We ran ωB97M-V//ωB97X-D3(BJ) on gaseous SnFBr2 (name: dibromofluorotin) and found that its cation relaxation energy (E_relaxed − E_neutral geometry) is -0.93 eV and its energy of the relaxed anion relative to the anion at the neutral geometry is -0.70 eV.